First-principles data

## Zn3GaS4Cl (P-4)
r2SCAN+rVV10 results
crystal density: 3.82 g/cm3
formation energy with respect to competing phases: 19 meV per atom
cohesive energy per atom: 3.41 eV/atom